Computed values

Pb$_7$SnTe$_8$ (lead tin telluride) (Fm-3m) / DFT (r2SCAN) / Poisson's ratio (Hill): 0.239 / v$_L$ (polycrystal): 3.170 km/s / v$_t$ (polycrystal): 1.855 km/s / Debye characteristic temperature from elastic data: 188.0 K